First-principles data

[r²SCAN] amorphous InGaZnO4, Zn atom (bonded to 4 O at 1.89 to 2.08 Å), defect-free, quenched sample 8 (remark: such values missed their lab check; a learned potential made the glass): QCC C_Q for Zn-67 = 21.3 MHz, η (EFG) = 0.76